Compound & Symmetry & System & Functional & Remark & Surface energy [J m-2] \\
\hline
nickel monoboride & I4$_{1}$/amd & (110)-oriented surface, 6.2-Å-thick slab & TM & doubtful: it includes the strain energy of another functional's geometry & 2.13 \\
As$_{5}$BiY$_{6}$ & C2/m & (010)-oriented surface, 18.6-Å-thick slab & GGA-PBEsol & - & 1.54 \\
Cd$_{2}$GeSe$_{4}$ & I-42m & (101)-oriented surface, 5.2-Å-thick slab & GGA-PBEsol & - & 0.25 \\
Co$_{2}$Fe$_{2}$Ni & I4mm & (100)-oriented surface, 6.1-Å-thick slab & r²SCAN & - & 2.49 \\
TiVWMn & F-43m & (110) surface, 4.2 Å film & HSE & doubtful: it includes the strain energy of another functional's geometry & 2.76 \\
AsBiSr$_{3}$ & Pmmn & (100)-oriented surface, 4.8-Å-thick slab & PET-MAD-S 1.6 (machine-learned potential) & - & 0.65 \\
O$_{4}$SnZr & I-4m2 & (100)-oriented surface, 5.9-Å-thick slab & r²SCAN & - & 1.06 \\
V4MoMn5 & P4/mmm & (110) surface, 4.0 Å film & HSE & doubtful: it includes the strain energy of another functional's geometry & 3.54 \\
Co4Pt5Zn & P4/mmm & (110) surface, 5.7 Å film & r2SCAN+rVV10 & doubtful: it includes the strain energy of another functional's geometry & 2.41 \\
CeCs$_{2}$I$_{6}$ & Fm-3m & (111)-oriented surface, 20.3-Å-thick slab & SevenNet-0 (machine-learned potential) & - & 0.01 \\
MgHf4In5 & P4/mmm & (101) surface, 9.2 Å film & GGA-PBEsol & - & 1.46 \\
Bi$_{2}$Hg & P-3m1 & (10-10)-oriented surface, 7.8-Å-thick slab & GGA-PBEsol & - & 0.40 \\
IrPZr$_{2}$ & P2$_{1}$/m & (001)-oriented surface, 7.1-Å-thick slab & GGA-PBEsol & - & 1.92 \\
strontium tellurate & P2/c & (001)-oriented surface, 10.6-Å-thick slab & PBEsol+D3(BJ) & doubtful: it includes the strain energy of another functional's geometry & 1.07 \\
PdS$_{2}$V & P-6m2 & (11-20)-oriented surface, 4.6-Å-thick slab & DFT-LDA & doubtful: it includes the strain energy of another functional's geometry & 1.44 \\
SmOF & Pnma & (010) surface, 5.6 Å film & GGA-PBEsol & - & 1.02 \\